DFT results

crystal	space group	system	method	remark	formation energy [eV]
Zr4Co7Ge3Si3	R3m	neutral Co vacancy (12-fold site), 34-atom cell, from the pure elements	BEEF-vdW	doubtful: it includes the strain energy of another functional's geometry	1.90
MgY2ZrO6	P21/c	neutral Mg vacancy, 40-atom cell, from the pure elements	r2SCAN+rVV10	-	10.14
TaNbN	P-3m1	neutral H interstitial, 24-atom cell, from the pure elements	DFT (LDA)	doubtful: it includes the strain energy of another functional's geometry	-0.26
trigonal Ba3Ti2MnO9	No. 164	neutral interstitial Li atom, 45-atom simulation cell, with respect to the elemental phases	DFT (r2SCAN)	-	-0.02
Hg2Zn2STe3	Cm	neutral Zn-on-Hg antisite (next to 2 S and 2 Te), 32-atom cell, from the pure elements	optB88-vdW	doubtful: it includes the strain energy of another functional's geometry	-1.12
monoclinic GeSiCSn	No. 6	neutral Ge vacancy (next to 3 Si and 1 Sn), 32-atom simulation cell, with respect to the elemental phases	DFT (r2SCAN)	-	1.84
orthorhombic BaSn2O3	No. 52	neutral Ba vacancy, 24-atom simulation cell, with respect to the elemental phases	DFT (r2SCAN)	-	6.97
tetragonal YMn2B2	No. 139	neutral Mn on the Y site, 25-atom simulation cell, with respect to the elemental phases	DFT (r2SCAN)	-	2.60